Within SOGGA11-X, HgZn3Cd2S3Se3 (Cm) (remark: doubtful: it includes the strain energy of another functional's geometry) is found to have a mixing enthalpy with respect to Cm Cd2Hg4S3Se3 and Cm Cd2Zn4S3Se3 of 4.179 meV atom⁻¹.